Simulation summary

Task: estimate the r2SCAN result for L12 FeNi3 (+4.5% biaxial strain in the (111) plane) (remark: doubtful).
Answer: ⟨v_F⟩ 3.582 10⁵ m/s

Q: What does HSE06 give for Zn2Au2Ba3P4 (space group No. 164) (-3% biaxial strain in the (0001) plane, other dimensions held)?
A: The D(E) averaged from about 0.4 eV below to about 0.4 eV above E_F is 0.122 states/eV per atom.